DFT results

[DD-RSH-CAM] SrGeO₃ in P-1, chlorine at the oxygen position, site 2i at 0.42 0.1 0.84: transition level (-1/+1) above Ev = 5.61 eV, transition level (-1/+1) below Ec = 1.83 eV